Compound & Symmetry & Case & Functional & Result \\
\hline
rhombohedral Sb & R-3m & Ti substituting for Sb, 1 in 32 & BEEF-vdW & density of states within about 0.4 eV of the Fermi energy 0.447 states/eV per atom \\
ordered FeCoPd$_2$As$_{0.5}$P$_{1.5}$ & Fmm2, No. 42 & - & BLYP & density of states within about 0.4 eV of the Fermi energy 0.658 states/eV per atom \\
Ca2HfPt7P3 & I-4m2 & neutral Hf-on-Ca antisite, 26-atom cell & r²SCAN+SOC & density of states within about 0.4 eV of the Fermi energy 0.364 states/eV per atom \\
purple plague (AuAl$_2$) & Fm-3m, No. 225 & Na at the Al position (Na$_\text{Al}$), 12.5% Na substitution & WC & density of states within about 0.4 eV of the Fermi energy 0.336 states/eV per atom \\
TiTaCo$_3$Cu & R3m, No. 160 & Zr at the Ti position (Zr$_\text{Ti}$), on 1 of 4 sublattice sites & r²SCAN+rVV10 & density of states within about 0.4 eV of the Fermi energy 1.201 states/eV per atom \\
MgSc$_2$Pd$_3$ & P4/mmm, No. 123 & neutral Sc vacancy (V$_\text{Sc}$), 24 atoms per supercell & hybrid DFT (HSE06) & density of states within about 0.4 eV of the Fermi energy 0.457 states/eV per atom \\
Pt2PdAl & P4/mbm & Hg substituting for Al, 1 in 8 & r²SCAN+SOC & density of states within about 0.4 eV of the Fermi energy 0.523 states/eV per atom \\
Ba5Bi2P & P-1 & Sb substituting for Bi, 1 in 8 & hybrid DFT (HSE06) & density of states within about 0.4 eV of the Fermi energy 0.501 states/eV per atom \\
CaAuBi & R-3m, No. 166 & neutral antisite Au on the Bi sublattice (Au$_\text{Bi}$), 24 atoms per supercell & BLYP & density of states within about 0.4 eV of the Fermi energy 0.179 states/eV per atom \\
ordered Zr$_{0.875}$Ti$_{0.125}$N & P4/mmm, No. 123 & Hf at the Zr position (Hf$_\text{Zr}$) (site 2 of 3), on 1 of 14 sublattice sites & HISS & density of states within about 0.4 eV of the Fermi energy 0.272 states/eV per atom \\
CaPdRhGe2 & I-4m2 & neutral Ca interstitial, 25-atom cell & DFT (r2SCAN) & density of states within about 0.4 eV of the Fermi energy 0.421 states/eV per atom \\
VSe$_2$ & P-6m2, No. 187 & S at the Se position (S$_\text{Se}$) (site 1 of 4), on 1 of 24 sublattice sites & r²SCAN+D3(BJ) & density of states within about 0.4 eV of the Fermi energy 0.245 states/eV per atom; spin polarization P close to the Fermi level 20.20 %; total spin moment per cell 12 Bohr magnetons; maximum local spin moment 1.137 Bohr magnetons \\
Nb$_2$Cr$_3$Al & R-3m, No. 166 & In at the Al position (In$_\text{Al}$), on 1 of 4 sublattice sites & DFT (LDA) & density of states within about 0.4 eV of the Fermi energy 0.697 states/eV per atom \\
PbGeTe6 & P4/mmm & - & DFT (PBEsol) & density of states within about 0.4 eV of the Fermi energy 0.432 states/eV per atom; mixing enthalpy with respect to P4/mmm PbTe$_3$ and P4/mmm GeTe$_3$ 14.52 meV atom⁻¹ \\
La$_4$Ag$_3$Sn & I4/mmm, No. 139 & In at the Sn position (In$_\text{Sn}$), on 1 of 4 sublattice sites & hybrid DFT (HSE06) & density of states within about 0.4 eV of the Fermi energy 0.826 states/eV per atom \\
AgCuPS$_4$ & I-4, No. 82 & - & optPBE-vdW & density of states within about 0.4 eV of the Fermi energy 0.564 states/eV per atom \\
BaPdSi$_3$ & I4mm, No. 107 & - & DFT (PBEsol) & density of states within about 0.4 eV of the Fermi energy 0.331 states/eV per atom \\
Rh$_3$Pb & Fmmm, No. 69 & - & DFT (LDA) & density of states within about 0.4 eV of the Fermi energy 1.161 states/eV per atom \\
Ta2N & P-31m & Sc substituting for Ta, 1 in 18 & DFT (PBEsol) & density of states within about 0.4 eV of the Fermi energy 0.307 states/eV per atom \\
Pt$_7$Cu$_5$ & Pmm2, No. 25 & - & optB88-vdW & density of states within about 0.4 eV of the Fermi energy 0.761 states/eV per atom \\
Y$_3$AlN & Cmcm, No. 63 & (110)-oriented surface, film thickness 6.8 Å & hybrid DFT (HSE06) & density of states within about 0.4 eV of the Fermi energy 0.484 states/eV per atom \\
PdAu$_7$Ag$_4$ & P-1, No. 2 & neutral Au vacancy (V$_\text{Au}$) (site 3 of 4), 24 atoms per supercell & DFT (PBEsol) & density of states within about 0.4 eV of the Fermi energy 0.297 states/eV per atom \\
ZrZn$_3$ & P6$_3$/mmc, No. 194 & W at the Zr position (W$_\text{Zr}$), on 1 of 6 sublattice sites & DFT (r2SCAN) & density of states within about 0.4 eV of the Fermi energy 0.377 states/eV per atom \\
Cu$_2$GeTe$_3$ & Cm, No. 8 & Nb at the Ge position (Nb$_\text{Ge}$), on 1 of 5 sublattice sites & DFT (r2SCAN) & density of states within about 0.4 eV of the Fermi energy 0.274 states/eV per atom \\